First-principles data

Crystal & Symmetry & Method & Film's extinction coefficient k at 365 nm & Film's refractive index n at 365 nm \\
\hline
CuPt3O4 (copper platinum oxide) & No. 65 & r2SCAN+U, with independent particles & 1.25 & 2.80 \\
ordered Hf0.5Ti0.5O2 & No. 29 & r2SCAN with the gap of HSE06, with independent particles & 0.00 & 2.41 \\
CdGa2GeSb4 & No. 82 & r2SCAN+rVV10, with independent particles & 2.60 & 3.72 \\
BiSiSe3 & No. 148 & r2SCAN with the gap of HSE06, with independent particles & 2.17 & 4.32 \\
Zr8C3N4 & No. 12 & r2SCAN, with independent particles & 1.61 & 2.26 \\
W2IrN & P-6m2 & r2SCAN, with independent particles & 2.86 & 3.84 \\
Y3InAs4 & Pm-3m & r2SCAN, with independent particles & 2.23 & 2.97 \\
SbSiSe3 & No. 14 & r2SCAN with the gap of HSE06, with independent particles & 1.88 & 4.16 \\
ordered Sr0.25Ca0.75Si & No. 25 & r2SCAN, with independent particles & 2.30 & 2.94 \\
Cu2MgO4 (copper magnesium oxide) & No. 13 & r2SCAN with the gap of HSE06, with independent particles & 0.56 & 2.89 \\
HfZrRuPtSb2 & No. 25 & r2SCAN with the gap of HSE06, with independent particles & 2.89 & 4.27 \\
Ta2MoCN2 & No. 38 & r2SCAN, with independent particles & 2.11 & 3.98 \\